Calculated properties

With DFT-r2SCAN, we obtain for Al2Ba2Si2Sr (Immm) a ⟨V_Bader⟩(Ba) of 31.7 Å³, a ⟨V_Bader⟩(Sr) of 21.5 Å³, a ⟨V_Bader⟩(Al) of 19.2 Å³ and a ⟨V_Bader⟩(Si) of 42.4 Å³.
Calculations on Ag4Zn8In (Pmm2) with DFT-r2SCAN yield a ⟨V_Bader⟩(Ag) of 18.1 Å³, a ⟨V_Bader⟩(Zn) of 14.5 Å³ and a ⟨V_Bader⟩(In) of 23.9 Å³.